Crystal	Space group	Theory	Result
C₁₂H₁₆CuN₄O₄	No. 14	r²SCAN+rVV10	modulus of rigidity (G) 7.3 GPa; elastic modulus (E) 19.4 GPa; Poisson's ratio 0.33; mass density 1.68 g/cm^3; bulk modulus 17.3 GPa; A_U 3.0
K₂NaPaO₄	No. 10	DFT (r2SCAN)	electron DOS effective mass 7.2 m₀; N_C (300 K) 4.8e+20 cm^-3; energy separation to the next conduction band 0.37 eV; effective mass (holes) 5.5 m₀; hole DOS mass m_dh 8.1 m₀; effective valence band density of states (300 K) 5.8e+20 cm^-3
HfV₆Sn₄	No. 166	DFT (r2SCAN)	log-log slope of magnetic moment versus volume 7.57; bulk modulus 116 GPa
UBN	No. 63	DFT (r2SCAN)	N(E_F) including spin-orbit coupling 0.35 per eV per atom